First-principles data

tetragonal B2AsP (#115) by r2SCAN => density ρ 4.18 g/cm3, energy relative to the most stable decomposition products 34 meV per atom, cohesive energy per atom 4.92 eV/atom
hexagonal RbNaLu2O4 (#187) by HSE06 => calculated VBM–CBM gap 5.22 eV
tetragonal GdBi3O6 (#81) by r2SCAN => density ρ 8.13 g/cm3, energy relative to the most stable decomposition products 85 meV per atom, cohesive energy per atom 4.63 eV/atom
monoclinic HfZrO2S2 (#4), N substituting for O (N_O) by the study of a defect (r²SCAN, against HSE06's band edges) => defect formation energy at mid-gap under the most favorable growth conditions 0.75 eV
orthorhombic ThNH (#62) by r2SCAN => volume 14.4 Å³ per atom
MgFe5V6O24 (P1) by r²SCAN+U => ΔE_f -2.11 eV/atom
orthorhombic Cd5(SH)2S3BrCl (#31), start: r²SCAN by G₀W₀@r²SCAN => min. E_g^dir (G0W0, r2SCAN start) 3.03 eV, minimum direct gap minus fundamental gap from G0W0 on top of r2SCAN 0.00 eV
HgCd5Te2Se4 (C2) by r²SCAN+rVV10 => magnetization M 0.00 Bohr magnetons per atom
tetragonal Fe4Ga4B (#124) by r2SCAN (remark: the magnetic order is undecided) => magnetization M 1.03 Bohr magnetons per atom
tetragonal RbAc2GaSe5 (#140) by HSE06 => ΔE_f -1.72 eV/atom
Mn13(As3O6)4(OH)14 (P-1) by r²SCAN+U+rVV10 => density ρ 3.63 g/cm3, energy relative to the most stable decomposition products 2 meV per atom
tetragonal PbHf2GeO8 (#121) by an optimally tuned hybrid with spin-orbit coupling => calculated VBM–CBM gap 3.02 eV
orthorhombic Sc3B5Sb (#63) by r2SCAN => ΔE_f -0.78 eV/atom
orthorhombic Sb(TeO3)Cl (#62) by HSE06 => calculated direct band gap 4.58 eV
orthorhombic dichromium carbide (#58) by r2SCAN => bulk modulus B_0 129 GPa
GeS (P21/m) by the study of doping limits (r²SCAN+rVV10, against HSE06's band edges) => p-type Fermi level limit above E_v -0.75 eV, n-type doping limit below the CBM 0.24 eV